We ran HSE06 on Al3P2Sb (space group Cc) and found that its calculated electronic band gap is 1.8 eV. When IrBe2Al (space group Fm-3m) is calculated with r2SCAN, the G-modulus is 46 GPa and the Young's modulus of elasticity is 128 GPa.